{"formula": "the reaction cyclo[CH(CH2CH3)CH2CH2CH2CH2CH2]* → cyclo[C(CH2CH3)CH2CH2CH2CH2CH2]* + H* on Mo(110)", "xc": "optB88-vdW//rev-vdW-DF2", "remark": "not checked against measurements", "ΔrE for separately adsorbed species [eV]": 0.10}
{"formula": "*CH3C(C)CHC(CH3)CH2O + *O → *CH3C(C)CHC(CH3)CHO + *OH on Ru(10-11)", "xc": "rev-vdW-DF2", "remark": "not checked against measurements", "ΔrE for separately adsorbed species [eV]": -0.20}
{"formula": "bare Cu(111) slab", "case": "reaction C2H3O2* + H2 → AcOH + H* at a full inhibitor layer of acetic acid (bound by AcOH → C2H3O2* + ½ H2; 6.7 per nm²), surface cell area 1.48 nm²", "xc": "optB88-vdW//r2SCAN+rVV10", "remark": "r2SCAN+rVV10 missed its lab check on layers' densities and losses", "annealed-surface reaction energy, separated reactants to separated products [eV]": 0.72}
{"formula": "Al(CH3)3* + RhCl(CO)2* -> Al(CH3)3Cl* + Rh(CO)2* on Al/Rh-terminated RhAl (110)", "xc": "optB88-vdW//rev-vdW-DF2", "remark": "this method puts whole depositions too far uphill; a pose with a barely broken bond is lower", "ΔrE for separately adsorbed species [eV]": -0.24}
{"formula": "the reaction CCHCC* → CHC* + C2* on Al/Ir-terminated IrAl(110)", "xc": "optB88-vdW//rev-vdW-DF2", "remark": "not checked against measurements", "ΔrE for separately adsorbed species [eV]": -0.18}
{"formula": "the reaction SiCH3* + H* → CH4* + Si* on Si-terminated IrSi(011) (axes b < a < c)", "xc": "optB88-vdW//rev-vdW-DF2", "remark": "not checked against measurements", "ΔrE for separately adsorbed species [eV]": 0.26}
{"formula": "Ta(HBr)(NH2)Br* → Ta(NH2)Br* + HBr* on TaN(10-11) (ε phase, N-term.)", "xc": "rev-vdW-DF2", "remark": "this method puts whole depositions too far uphill", "ΔrE for separately adsorbed species [eV]": -0.45}
{"formula": "germanium (100) surface in the 2×1 reconstruction with one bromine atom at each end of every dimer", "case": "etch step (*Ge)2GeBr2 + HBr(g) → (*Ge)GeBr3 + *GeH (HBr breaking the Ge-Ge back bond; once the site has reacted with 1 Br2), cell area 1.28 nm²", "xc": "r2SCAN+rVV10", "remark": "not checked against measurements; includes the strain of a crowded layer; one ligand starts as a bridge to another atom; other bonds change too", "E(product) − E(separated reactants) [eV]": 1.54}
{"formula": "SiH3F* ⟶ SiH3* + F* at the Ni-terminated (100) facet of δ-phase Ni2Si (lattice constants b < a < c)", "xc": "rev-vdW-DF2", "remark": "not checked against measurements", "ΔrE for separately adsorbed species [eV]": 0.21}
{"formula": "amorphous SiO2 with 4.1 OH/nm²", "case": "reaction O-H* + MoO2Cl2 → O-MoO2Cl* + HCl at a full inhibitor layer of butyltrihydroxysilane (bound by Si(nBu)(OH)3 + H* → SiC4H11O2* + H2O; 2.8 per nm²), surface cell area 1.45 nm²", "xc": "ωB97M-V//r2SCAN+rVV10", "remark": "not checked against measurements; one patch of a glass that a learned potential made; the separated products may be too high; the slab has a lower form", "energy of the separated products relative to the separated reactants [eV]": 0.25}
{"formula": "reaction AlH2(Me-amd)* → AlH(Me-amd)* + H* on Al/Ni-terminated NiAl(110)", "case": "Me-amd: N,N'-dimethylacetamidinate", "xc": "rev-vdW-DF2", "remark": "this method puts whole depositions too far uphill", "ΔrE for separately adsorbed species [eV]": -0.17}
{"formula": "amorphous Si3N4 with 4.3 NH2 and 4.3 NH per nm²", "case": "reaction N-H* + Ru(dmpd)2 → N-Ru(dmpd)* + Hdmpd (Ru(dmpd)2 = bis(2,4-dimethylpentadienyl)ruthenium) at a full inhibitor layer of acetylacetone (enol) (bound by Hacac + NH2* → C5H7O2* + NH3; 3.4 per nm²), less one molecule per cell,, 1.16 nm² cell", "xc": "rev-vdW-DF2//r2SCAN+rVV10", "remark": "not checked against measurements; its edge-sharing tetrahedra may be unusually reactive; one patch of a glass that a learned potential made; the slab has a lower form", "E(adsorbed products) − E(separated reactants) [eV]": 2.05, "energy of the separated products relative to the separated reactants [eV]": 2.01}
{"formula": "P2* → 2 P* on the Al-terminated (100) surface of RuAl", "xc": "optB88-vdW//rev-vdW-DF2", "remark": "not checked against measurements", "ΔrE for separately adsorbed species [eV]": -1.07}
{"formula": "splitting of CC(O)CHCO* into co-products CHC(C)O* and CO* on the (211) face of rhodium", "xc": "r2SCAN+rVV10//rev-vdW-DF2", "remark": "not checked against measurements; the slab's lower magnetic state isn't used", "ΔrE for separately adsorbed species [eV]": -0.77}
{"formula": "the reaction Co(tmeda)Cl2* + AlH2* → Co(tmeda)Cl* + AlH2Cl* on Al/Co-terminated CoAl(110)", "case": "tmeda: tetramethylethylenediamine", "xc": "RPBE//rev-vdW-DF2", "remark": "this method puts whole depositions too far uphill; may include the slab's own magnetism", "ΔrE for separately adsorbed species [eV]": -1.60}
{"formula": "amorphous HfO2 with 6.7 OH/nm²", "case": "reaction O-H* + Hf(MeCp)2Me2 → O-Hf(MeCp)2Me* + CH4 (Hf(MeCp)2Me2 = dimethylbis(methylcyclopentadienyl)hafnium) at a full inhibitor layer of (dimethylamino)trimethylsilane (bound by SiMe3(NMe2) + H* → SiC3H9* + C2H7N; 2.5 per nm²), surface cell area 1.19 nm²", "xc": "r2SCAN+rVV10", "remark": "not checked against measurements; a surface atom is drawn up, over an unknown barrier; one patch of a glass that a learned potential made", "E(adsorbed products) − E(separated reactants) [eV]": -0.98, "energy of the separated products relative to the separated reactants [eV]": -0.76}
{"formula": "H-terminated Si(001)-(2×1) except at the reaction site", "case": "reaction Br* + H* → HBr(g) (recombinative desorption) at neighbouring atoms of two dimers in one row (Si-Br and Ge-H), 2.36 nm² supercell", "xc": "rev-vdW-DF2//r2SCAN+rVV10", "remark": "not checked against measurements", "reaction energy ΔEr to the isolated products [eV]": 2.81}
{"formula": "bare W(110) slab", "case": "reaction AlMe2(OiPr) → AlC4H10O* + CH3* (AlMe2(OiPr) = isopropoxodimethylaluminium) at a full inhibitor layer of acetylacetone (enol) (bound by Hacac → C5H7O2* + ½ H2; 2.7 per nm²), surface cell area 1.48 nm²", "xc": "rev-vdW-DF2//r2SCAN+rVV10", "remark": "not checked against measurements", "E(adsorbed products) − E(separated reactants) [eV]": 0.05}
{"formula": "amorphous MoO3 with 4.1 OH per nm² (a model of molybdenum's native oxide)", "case": "reaction Hf(NMe2)4 → Hf(NMe2)3* + NMe2* (Hf(NMe2)4 = tetrakis(dimethylamido)hafnium) at a full inhibitor layer of acetic acid (bound by AcOH + OH* → C2H3O2* + H2O; 4.1 per nm²), 1.46 nm² cell", "xc": "rev-vdW-DF2//r2SCAN+rVV10", "remark": "not checked against measurements; a structure isn't fully relaxed; one patch of a glass that a learned potential made; other bonds change too; the reference layer relaxed to a lower form", "E(adsorbed products) − E(separated reactants) [eV]": -1.04}
{"formula": "bare TiN(100)", "case": "reaction MoOF4 → MoOF4* (between the inhibitors) at a full inhibitor layer of butanethiol (bound by BuSH → C4H9S* + ½ H2; 5.6 per nm²), less one molecule per cell,, 1.78 nm² cell", "xc": "r2SCAN+rVV10", "remark": "not checked against measurements; other bonds change too; the reference layer relaxed to a lower form", "E(adsorbed products) − E(separated reactants) [eV]": -2.17}
{"formula": "RhF6* + SiH3* → RhF5* + SiH3F* on Si-terminated RhSi(011) (MnP-type, b < a < c)", "xc": "RPBE//rev-vdW-DF2", "remark": "this method puts whole depositions too far uphill", "ΔrE for separately adsorbed species [eV]": -1.51}
{"formula": "fluorinated β-Ga2O3(010), with 11.6 F per nm²", "case": "ligand transfer F* + HCOOH → HCOO* + HF, which hands HCOO to a top Ga atom (originally bonded to 3 F and 2 O), 1.37 nm² cell", "xc": "ωB97M-V//r2SCAN+rVV10", "remark": "not checked against measurements; the product has a lower form; the surface is metastable, as it has a lower form", "net reaction energy including product desorption, relative to the separated reactants [eV]": -0.65, "desorption energy of the product molecule [eV]": 0.87}
{"formula": "amorphous Al2O3 with 7.2 OH per nm²", "case": "reaction C11H19O2* + H* → Hthd at a full inhibitor layer of 2,2,6,6-tetramethyl-3,5-heptanedione (enol) (bound by Hthd + OH* → C11H19O2* + H2O; 1.8 per nm²), 1.11 nm² cell", "xc": "r2SCAN+rVV10", "remark": "this method missed its lab check on layers' densities and losses; one patch of a glass that a learned potential made; the slab has a lower form", "ΔE_rxn (adsorbed products) [eV]": 1.37, "energy of reaction to the separated products [eV]": 2.80, "desorption energy E_des of the gas-phase product [eV]": 1.44}
{"formula": "the reaction Mo(NH3)(OH)* → Mo(H2O)(NH2)* on Mo/N-terminated β-Mo2N(001)", "xc": "r2SCAN+rVV10//rev-vdW-DF2", "remark": "this method puts whole depositions too far uphill", "ΔrE for separately adsorbed species [eV]": 0.37}